DFT results

[HSE06] monoclinic titanium trisulfide (space group P21/m, monoclinic), neutral S-site vacancy (V_S) (site 3 of 3), under -1% of biaxial strain in the (001) plane, 32-atom cell: calculated largest spacing between adjacent energy levels near the Fermi level = 0.892 eV, calculated gap between the highest occupied and lowest unoccupied levels = 0.892 eV [experiment: undoped TiS3 (P21/m): band gap = 1.3 eV]